Computed values

Within r2SCAN, cubic InLuFr2I6 (Fm-3m, no. 225) is found to have a cell parameter a of 12.58 Å, a density ρ of 4.999 g cm⁻³, an average distance from each atom to its closest neighbor of 3.300 Å and a mean nearest-neighbour (NN) distance of francium for a coordination number of 12 of 4.450 Å.
Within r2SCAN, orthorhombic ordered NbAs0.125P0.875 (Cmm2, no. 35) is found to have a cell parameter a of 6.702 Å, a unit cell dimension b of 6.723 Å, a unit cell dimension c of 11.48 Å, a density ρ of 6.646 g cm⁻³, an average distance from each atom to its closest neighbor of 2.543 Å and a distance from phosphorus to the closest atom in its first coordination shell of 2.536 Å.
Within HSE06, Ba3In2O5Se (P4/mmm) is found to have a cell parameter a of 4.211 Å, a unit cell dimension c of 11.73 Å, a density ρ of 6.391 g cm⁻³ and an average distance from each atom to its closest neighbor of 2.416 Å.
MgZn4S4Se (R3m) (+1% biaxial strain in the (0001) plane) was studied in r2SCAN, where its cell parameter a equals 3.924 Å, its unit cell dimension c equals 47.44 Å, its density ρ equals 3.883 g cm⁻³, its average distance from each atom to its closest neighbor equals 2.364 Å, its distance from zinc to the closest atom in its first coordination shell equals 2.336 Å and its longest Zn–neighbour distance in the first coordination sphere equals 2.452 Å.
Within r2SCAN, rhombohedral ordered HgS0.2Se0.2Te0.6 (R3m, no. 160) is found to have a cell parameter a of 4.507 Å, a unit cell dimension c of 55.19 Å, a density ρ of 7.680 g cm⁻³, an average distance from each atom to its closest neighbor of 2.710 Å, a distance from sulfur to the closest atom in its first coordination shell of 2.555 Å and a longest S–neighbour distance in the first coordination sphere of 2.688 Å.
triclinic InAuPd4 (P-1, no. 2) was studied in r2SCAN, where its cell parameter a equals 3.942 Å, its unit cell dimension b equals 4.872 Å, its unit cell dimension c equals 5.769 Å, its density ρ equals 12.73 g cm⁻³, its average distance from each atom to its closest neighbor equals 2.809 Å and its mean nearest-neighbour (NN) distance of indium for a coordination number of 12 equals 2.830 Å.
Within r2SCAN, In2AlGa3P6 (P1) is found to have a cell parameter a of 6.852 Å, a unit cell dimension b of 6.859 Å, a unit cell dimension c of 6.868 Å, a density ρ of 4.101 g cm⁻³ and an average distance from each atom to its closest neighbor of 2.389 Å.
Ba3Sr4O7 (Immm) (-2.4% uniaxial strain along [001]) was studied in r2SCAN, where its cell parameter a equals 3.793 Å, its unit cell dimension b equals 5.362 Å, its unit cell dimension c equals 25.83 Å, its density ρ equals 5.527 g cm⁻³, its average distance from each atom to its closest neighbor equals 2.598 Å and its distance from strontium to the closest atom in its first coordination shell equals 2.508 Å.
Within r2SCAN, rhombohedral Ba4As2HBr (R-3m, no. 166) (-1.5% biaxial strain in the (0001) plane) is found to have a cell parameter a of 4.686 Å, a unit cell dimension c of 44.45 Å, a density ρ of 4.598 g cm⁻³, an average distance from each atom to its closest neighbor of 3.240 Å, a distance from bromine to the closest atom in its first coordination shell of 3.529 Å and a longest Br–neighbour distance in the first coordination sphere of 3.529 Å.
Within r2SCAN, orthorhombic AlZrHf2C4 (Pmmm, no. 47) is found to have a cell parameter a of 3.254 Å, a unit cell dimension b of 4.625 Å, a unit cell dimension c of 6.445 Å, a density ρ of 8.957 g cm⁻³ and an average distance from each atom to its closest neighbor of 2.272 Å.
Within r2SCAN, orthorhombic IrRuLa4 (Cmmm, no. 65) is found to have a cell parameter a of 9.546 Å, a unit cell dimension b of 9.592 Å, a unit cell dimension c of 4.312 Å, a density ρ of 7.140 g cm⁻³ and an average distance from each atom to its closest neighbor of 2.862 Å.
Within r2SCAN, trigonal ordered Ba0.5Ca0.5AuAg (P-3m1, no. 164) is found to have a cell parameter a of 4.788 Å, a unit cell dimension c of 7.770 Å, a density ρ of 8.472 g cm⁻³, an average distance from each atom to its closest neighbor of 2.967 Å, a distance from barium to the closest atom in its first coordination shell of 3.578 Å and a longest Ba–neighbour distance in the first coordination sphere of 3.885 Å.
Experiment gives unstrained SiS2 (orthorhombic, Ibam) a density of 2.02 g/cm³. HP1-SiS2 (P21/c) (+0.8% uniaxial strain along [010]) was studied in HSE06+D3, where its cell parameter a equals 6.351 Å, its unit cell dimension b equals 7.958 Å, its unit cell dimension c equals 5.845 Å, its density ρ equals 2.131 g cm⁻³, its average distance from each atom to its closest neighbor equals 2.123 Å and its distance from silicon to the closest atom in its first coordination shell equals 2.121 Å.
In the lab, CdSe (P63mc) shows a density of 5.74 g/cm³ (300 K). tetragonal CdSe (P4_2/mnm, no. 136) was studied in HSE06, where its cell parameter a equals 7.476 Å, its unit cell dimension c equals 4.366 Å, its density ρ equals 5.210 g cm⁻³, its average distance from each atom to its closest neighbor equals 2.635 Å, its distance from selenium to the closest atom in its first coordination shell equals 2.635 Å and its longest Se–neighbour distance in the first coordination sphere equals 2.695 Å.
Sr2AgAs (Fm-3m) was studied in r2SCAN, where its cell parameter a equals 7.663 Å, its density ρ equals 5.285 g cm⁻³ and its average distance from each atom to its closest neighbor equals 3.318 Å.
tetragonal Ir3MnV2 (P4/mmm, no. 123) was studied in PBEsol, where its cell parameter a equals 3.124 Å, its unit cell dimension c equals 8.372 Å, its density ρ equals 14.91 g cm⁻³, its average distance from each atom to its closest neighbor equals 2.590 Å and its mean nearest-neighbour (NN) distance of iridium for a coordination number of 14 equals 2.784 Å.
AgCu2SbTe4 (I-42m) was studied in r2SCAN, where its cell parameter a equals 6.220 Å, its unit cell dimension c equals 12.22 Å, its density ρ equals 6.091 g cm⁻³, its average distance from each atom to its closest neighbor equals 2.625 Å, its distance from tellurium to the closest atom in its first coordination shell equals 2.567 Å and its longest Te–neighbour distance in the first coordination sphere equals 2.819 Å.
Within HSE06, ZnTa2O6 (Imm2) is found to have a cell parameter a of 5.616 Å, a unit cell dimension b of 7.486 Å, a unit cell dimension c of 5.162 Å, a density ρ of 8.008 g cm⁻³ and an average distance from each atom to its closest neighbor of 1.937 Å.
monoclinic HfRb2Cl2I4 (C2/m, no. 12) (+0.5% uniaxial strain along [100]) was studied in HSE06, where its cell parameter a equals 13.25 Å, its unit cell dimension b equals 8.247 Å, its unit cell dimension c equals 6.750 Å, its density ρ equals 4.245 g cm⁻³, its average distance from each atom to its closest neighbor equals 2.873 Å and its distance from chlorine to the closest atom in its first coordination shell equals 2.424 Å.
Within r2SCAN, Mg3NSb (Pm-3m) (at 2 GPa) is found to have a cell parameter a of 4.308 Å, a density ρ of 4.334 g cm⁻³, an average distance from each atom to its closest neighbor of 2.333 Å, a distance from antimony to the closest atom in its first coordination shell of 3.046 Å, a longest Sb–neighbour distance in the first coordination sphere of 3.046 Å and a ΔV/V of -2.159 %.
trigonal AlTa2Zr3C2 (P3m1, no. 156) was studied in r2SCAN, where its cell parameter a equals 3.193 Å, its unit cell dimension c equals 15.03 Å, its density ρ equals 8.593 g cm⁻³ and its average distance from each atom to its closest neighbor equals 2.431 Å.
As measured, KCN (Fm-3m) has a density of 1520 kg/m³, or 1.52 g/cm³ (289 K). monoclinic KCN (Cc, no. 9) was studied in PBEsol, where its cell parameter a equals 7.347 Å, its unit cell dimension b equals 4.383 Å, its unit cell dimension c equals 8.808 Å, its density ρ equals 1.608 g cm⁻³, its average distance from each atom to its closest neighbor equals 1.723 Å and its mean nearest-neighbor distance dNN(N) equals 1.176 Å.
tetragonal RuTa2 (I4/mmm, no. 139) was studied in r2SCAN, where its cell parameter a equals 3.181 Å, its unit cell dimension c equals 9.761 Å, its density ρ equals 15.56 g cm⁻³, its average distance from each atom to its closest neighbor equals 2.755 Å and its minimum distance from Ru to any other atom equals 2.755 Å.
Sr2CaPbTe4 (P2/m) (+1.5% uniaxial strain along [001]) was studied in r2SCAN, where its cell parameter a equals 8.025 Å, its unit cell dimension b equals 4.645 Å, its unit cell dimension c equals 8.209 Å, its density ρ equals 5.371 g cm⁻³, its average distance from each atom to its closest neighbor equals 3.274 Å and its distance from lead to the closest atom in its first coordination shell equals 3.278 Å.